| formula | symmetry | system | theory | remark | volume [Å³ per atom] |
|---|---|---|---|---|---|
| PbSbSe2I | C2/m | at 3 GPa | DFT-PBEsol | - | 29.2 |
| Ag2AsF5O | Imm2 | - | DFT (r2SCAN) | - | 16.9 |
| Al2Ga5P4Sb3 | R3m | - | DFT-PBEsol | - | 23.8 |
| BiErZr | P4/nmm | external pressure of 4.5 GPa | DFT-PBEsol | - | 24.9 |
| Au3C6KN6Ni | P312 | - | DFT-PBEsol | - | 17.3 |
| GaNaNi2 | P63/mmc | - | DFT (r2SCAN) | - | 18.3 |
| SSeSn | Pccm | - | PBEsol+D3(BJ) | - | 27.4 |
| CHf3Si | Cmcm | - | DFT-PBEsol | - | 16.1 |
| C2CuN3 | Cmcm | - | rVV10 | - | 13.4 |
| BaLaFeRuO6 | P-42c | - | DFT-PBEsol | doubtful | 12.1 |
| C4N4PtZn | P42/mcm | external pressure of 3 GPa | DFT (r2SCAN) | - | 17.1 |
| BaS6Ta2 | C2/m | ε_biax = +2% in the (100) plane | hybrid DFT (HSE06) | - | 27.7 |